First-principles data

Cs3HBr2 (P-3m1) was studied in r²SCAN+rVV10, where its in-plane (ab) hole effective mass equals 14 m_0. arsenic(V) chloride (AsCl5) (Pmmn) was studied in r²SCAN+rVV10, where its b-axis hole effective mass equals 2.0 m_0, its hole effective mass along a equals 8.8 m_0 and its mh* (∥ c) equals 9.5 m_0. ordered Sr0.75Ca0.25Te (Cmmm) was studied in r²SCAN+rVV10, where its mh* (∥ c) equals 0.64 m_0, its b-axis hole effective mass equals 0.64 m_0 and its hole effective mass along a equals 0.65 m_0. K2SrCaF6 (P21/c) was studied in r²SCAN, where its m* of holes at 7° from the normal to (001) equals 19 m_0, its b-axis hole effective mass equals 33 m_0 and its hole effective mass at 7° from the a axis equals 42 m_0. Within r²SCAN, CuAu2PS4 (P1) is found to have an effective mass of holes at an angle of 18° to [10−1] of 0.34 m_0, a hole effective mass at 20° from the b axis of 0.44 m_0 and an effective mass of holes at an angle of 9° to [111] of 2.0 m_0. LaNbPt2Sn2 (Pmn2_1) was studied in r²SCAN, where its mh* (∥ c) equals 0.45 m_0, its hole effective mass along a equals 0.85 m_0 and its b-axis hole effective mass equals 2.0 m_0. C26H24Cl6N2O2Pt (P-1) was studied in r²SCAN+rVV10, where its effective mass of holes at an angle of 14° to [1−11] equals 5.2 m_0, its effective mass of holes at an angle of 11° to [1−1−1] equals 12 m_0 and its effective mass of holes at an angle of 20° to [110] equals 23 m_0. Within r²SCAN+rVV10, NaYPuBr6 (P-31c) is found to have an in-plane (ab) hole effective mass of 48 m_0. CaZnSiO4·H2O (Cc) was studied in r²SCAN, where its mh* (⊥ ab plane) equals 5.2 m_0, its hole effective mass along a equals 9.0 m_0 and its b-axis hole effective mass equals 26 m_0. Within r²SCAN, grandidierite (MgAl3SiO6(BO3)) is found to have a b-axis hole effective mass of 2.7 m_0, a hole effective mass along a of 12 m_0 and a mh* (∥ c) of 12 m_0. Within r²SCAN+U, iron orthotantalate (FeTaO4) (Pbcn) is found to have a b-axis hole effective mass of 0.90 m_0, a hole effective mass along a of 2.7 m_0 and a mh* (∥ c) of 3.5 m_0. Within r²SCAN+rVV10, C20H18CdN2O10 (P-1) is found to have a mh* (6° from b*) of 2.1 m_0, a hole band mass in a direction inclined at 6° to [001] of 5.4 m_0 and a mh* (3° from a*) of 39 m_0. LaGaPo2 (R-3m) was studied in r²SCAN+rVV10, where its in-plane (ab) hole effective mass equals 0.21 m_0 and its mh* (∥ c) equals 0.29 m_0. Within r²SCAN+rVV10, C12H44N4O16P4 (P-1) is found to have a hole effective mass at 21° from the a axis of 33 m_0. FrSmZnSe3 (Cmcm) was studied in r²SCAN+rVV10, where its hole effective mass along a equals 0.28 m_0, its mh* (∥ c) equals 2.9 m_0 and its b-axis hole effective mass equals 4.9 m_0. Within r²SCAN+rVV10, C16H18ClNO3 (P-1) is found to have a hole effective mass at 2° from the a axis of 1.2 m_0 and a mh* (4° from b*) of 32 m_0. Within r²SCAN+U, Ca2MnInO5 (P2_1) is found to have a b-axis hole effective mass of 2.1 m_0 and a hole effective mass along a of 7.6 m_0. Within r²SCAN, KNb(PO4)2 (C2/c) is found to have a hole effective mass at 4° from the a axis of 12 m_0, a m* of holes at 4° from the normal to (001) of 16 m_0 and a b-axis hole effective mass of 30 m_0. CsSbTeO6 (Imma) was studied in r²SCAN, where its hole effective mass along a equals 1.6 m_0, its mh* (∥ c) equals 3.1 m_0 and its b-axis hole effective mass equals 6.3 m_0. Cs2AuCl (Cmcm) was studied in r²SCAN+rVV10, where its mh* (∥ c) equals 0.32 m_0 and its hole effective mass along a equals 0.37 m_0. IrAsP (P2_1/c) was studied in r²SCAN, where its effective mass of holes at an angle of 14° to [10−1] equals 0.25 m_0, its b-axis hole effective mass equals 0.29 m_0 and its effective mass of holes at an angle of 14° to [101] equals 1.3 m_0. SrCdAsI (R-3m) was studied in r²SCAN+rVV10, where its in-plane (ab) hole effective mass equals 0.59 m_0 and its mh* (∥ c) equals 39 m_0. Within r²SCAN+rVV10, RbTlCuCl5 (C2/c) is found to have a mh* (3° from a*) of 3.6 m_0, a b-axis hole effective mass of 4.8 m_0 and a hole band mass in a direction inclined at 3° to [001] of 8.0 m_0. TlPaBr6 (C2/m) was studied in r²SCAN+rVV10, where its b-axis hole effective mass equals 1.2 m_0, its mh* (4° from a*) equals 3.0 m_0 and its hole band mass in a direction inclined at 4° to [001] equals 11 m_0.